DFT results

1. YCoAl11 (C2/m): DFT (r2SCAN) width of hyperbolic range 0.00 eV, mean interband ε2 from 800 to 2500 nm 79
2. CaPd2In2 (P4/nmm): DFT (r2SCAN) width of hyperbolic range 0.00 eV, mean interband ε2 from 800 to 2500 nm 41
3. Mg6Ag5Zn (P2/m): DFT (r2SCAN) width of hyperbolic range 0.00 eV, mean interband ε2 from 800 to 2500 nm 23
4. Mg4AuSn3 (P4/mmm): DFT (r2SCAN) width of hyperbolic range 0.00 eV, mean interband ε2 from 800 to 2500 nm 31
5. Sn3Bi2Sb6 (R-3m): r²SCAN+rVV10 width of hyperbolic range 0.00 eV, mean interband ε2 from 800 to 2500 nm 110
6. Ba2Pd4Si3 (Cmce): DFT (r2SCAN) width of hyperbolic range 0.00 eV, mean interband ε2 from 800 to 2500 nm 28
7. Sr2Au4In3Al (P-4m2): DFT (r2SCAN) width of hyperbolic range 0.00 eV, mean interband ε2 from 800 to 2500 nm 38
8. Pd3Zn3Si (R-3m): DFT (r2SCAN) width of hyperbolic range 0.00 eV, mean interband ε2 from 800 to 2500 nm 41
9. ThCu3Al2 (Cmmm): DFT (r2SCAN) width of hyperbolic range 0.00 eV, mean interband ε2 from 800 to 2500 nm 35
10. Fe5Co2 (I4/mmm): DFT (r2SCAN) width of hyperbolic range 0.00 eV, mean interband ε2 from 800 to 2500 nm 29
11. Y2RhAuIn4 (Amm2): DFT (r2SCAN) width of hyperbolic range 0.00 eV, mean interband ε2 from 800 to 2500 nm 29
12. MgNb3S6 (P6_322): DFT (r2SCAN) width of hyperbolic range 0.16 eV, mean interband ε2 from 800 to 2500 nm 0.18
13. HfTaB4 (Immm): DFT (r2SCAN) width of hyperbolic range 0.00 eV, mean interband ε2 from 800 to 2500 nm 29
14. CaCu5-type YbNi5: DFT (r2SCAN) width of hyperbolic range 0.00 eV, mean interband ε2 from 800 to 2500 nm 43
15. Ca2CuAu3Ge4 (P-4m2): DFT (r2SCAN) width of hyperbolic range 0.00 eV, mean interband ε2 from 800 to 2500 nm 31
16. Mg4PdIn (I4/mcm): DFT (r2SCAN) width of hyperbolic range 0.00 eV, mean interband ε2 from 800 to 2500 nm 45
17. La2Pt4Ga3Sb (P-4m2): DFT (r2SCAN) width of hyperbolic range 0.00 eV, mean interband ε2 from 800 to 2500 nm 40
18. Mg3Ag7In2 (I4/mmm): DFT (r2SCAN) width of hyperbolic range 0.00 eV, mean interband ε2 from 800 to 2500 nm 17
19. BaMgIn2Ga2 (P-3m1): DFT (r2SCAN) width of hyperbolic range 0.00 eV, mean interband ε2 from 800 to 2500 nm 33
20. Sr3AuGa3Ge2 (P-62m): DFT (r2SCAN) width of hyperbolic range 0.00 eV, mean interband ε2 from 800 to 2500 nm 27
21. Ca2NiAl3 (P6_3/mmc): DFT (r2SCAN) width of hyperbolic range 0.00 eV, mean interband ε2 from 800 to 2500 nm 33
22. Hf2CuZn3 (Fmmm): DFT (r2SCAN) width of hyperbolic range 0.00 eV, mean interband ε2 from 800 to 2500 nm 16
23. Mg2Ni (Fddd): DFT (r2SCAN) width of hyperbolic range 0.00 eV, mean interband ε2 from 800 to 2500 nm 29
24. RuRh5Pt2 (I4/mmm): DFT (r2SCAN) width of hyperbolic range 0.00 eV, mean interband ε2 from 800 to 2500 nm 100
25. Ca5Au5Zn2 (C2/m): DFT (r2SCAN) width of hyperbolic range 0.00 eV, mean interband ε2 from 800 to 2500 nm 38
26. CaMg4 (Immm): DFT (r2SCAN) width of hyperbolic range 0.00 eV, mean interband ε2 from 800 to 2500 nm 44
27. Mg3IrPd2In3 (P-62m): DFT (r2SCAN) width of hyperbolic range 0.00 eV, mean interband ε2 from 800 to 2500 nm 36
28. BaMgRh (P4/nmm): DFT (r2SCAN) width of hyperbolic range 0.00 eV, mean interband ε2 from 800 to 2500 nm 21
29. LaAg2Ga2 (I4/mmm): DFT (r2SCAN) width of hyperbolic range 0.00 eV, mean interband ε2 from 800 to 2500 nm 25
30. Ba2Pd5Ge4 (Fmmm): DFT (r2SCAN) width of hyperbolic range 0.00 eV, mean interband ε2 from 800 to 2500 nm 31
31. Mg5Pt4Zn4 (I4/m): DFT (r2SCAN) width of hyperbolic range 0.00 eV, mean interband ε2 from 800 to 2500 nm 57
32. Pt5AuZn6 (Cmmm): DFT (r2SCAN) width of hyperbolic range 0.00 eV, mean interband ε2 from 800 to 2500 nm 14